DFT results

Calculations on the reaction GaCl3(g) + NH2* → NH(GaCl2)* + HCl(g) (exchange with a surface group; the two bonds swap partners) at a surface In atom on H-precovered InN(0001), reaction site excepted (θ_H = 0.75 ML, neighbouring In site occupied by H, cell area 1.30 nm²) with r2SCAN+rVV10 (remark: other bonds change too; the surface rearranged as it relaxed) yield a change in zero-point energy from the separated reactants to the separated products of -0.16 eV.

Calculations on the reaction In(CH3)3(g) → In(CH3)2* + CH3* (dissociative adsorption) at two atoms of one trimer (bare As and bare As) on clean InAs (111)B substrate with the (2×2) surface structure (lateral cell area of 1.92 nm²) with r2SCAN+rVV10 (remark: other bonds change too) yield a zero-point vibrational contribution to the energy of reaction, with the separated reactants as the zero of energy and the product as the final state of 0.10 eV.

Calculations on the reaction O-H* + Ti(OEt)4 → O-Ti(OEt)3* + EtOH (first ligand exchange) on hydroxylated anatase TiO2(001) (4.7 terminal OH nm⁻²) (lateral cell area of 1.28 nm²) with r2SCAN+rVV10 (remark: other bonds change too; the path is probably at a poor site) yield a change in zero-point energy from the separated reactants to the separated products of 0.00 eV.

With r2SCAN+rVV10, we obtain for the reaction Si-O + HBr → Si-Br + H-O of one molecule with one Si-O bond in amorphous Si28B6P4O75 (BPSG, 3 B : 2 P : 14 Si) (one bond chosen as representative, 1.62 Å long, coordination 4 O at the attacked Si and 2 Si at the leaving O, angle at that O 142°) (remark: the glass is a bond-switching model; the attacked bond doesn't fully break) a ΔZPE of reaction (vs. free molecule + bare glass) of 0.12 eV.

With r2SCAN+rVV10, we obtain for the etch step (*N)SiF3 + HCl(g) → *NH + SiClF3(g) (HCl breaking the last Si-N back bond; once the site has reacted with 2 HF) on amorphous Si3N4 slab bearing 4.3 NH2 and 4.3 NH per square nanometer of surface (initial coordination shell of the reacting Si: 3 F at 1.57, 1.58 and 1.59 Å plus 1 N at 1.68 Å, scissile bond 1.68 Å, supercell area 1.16 nm²) (remark: its edge-sharing tetrahedra may be unusually reactive; one patch of a glass that a learned potential made; one site of one small amorphous model; the reference surface relaxed to a lower form; the surface is metastable, as it has a lower form) a ZPE(separated products) − ZPE(separated reactants) of 0.11 eV.

Calculations on the reaction Te-O + NH3 → Te-NH2 + H-O of one molecule with one Te-O bond in TeO2 glass (one bond chosen as representative, 1.99 Å long, coordination 4 O at the attacked Te and 2 Te at the leaving O, angle at that O 126°) with r2SCAN+rVV10 (remark: a learned potential made the glass; other bonds change too) yield a ΔZPE of reaction (vs. free molecule + bare glass) of 0.11 eV.

With r2SCAN+rVV10, we obtain for the reaction Ta-N + H2S → Ta-SH + H-N of one molecule with one Ta-N bond in amorphous Ta3N5 (at one 1.94 Å bond picked for a low product, with the attacked Ta bonded to 5 N, and the leaving N to 3 Ta at angles of 100° and 102° to the bond) (remark: a learned potential made the glass; other bonds change too; the molecule falls apart with no barrier; the attacked bond doesn't fully break) a ΔZPE of reaction (vs. free molecule + bare glass) of 0.17 eV.

With r2SCAN+rVV10, we obtain for the reaction Hf-O + HBr → Hf-Br + H-O of one molecule with one Hf-O bond in Hf2Si2O5N2 glass (one Hf–O bond (2.01 Å) selected for a low-lying TS, with 5 O and 1 N on the attacked Hf, and 1 Si and 2 Hf on the leaving O, whose other bonds make angles of 94° and 162° with it) (remark: a learned potential made the glass; other bonds change too; the molecule falls apart with no barrier) a ΔZPE of reaction (vs. free molecule + bare glass) of 0.17 eV.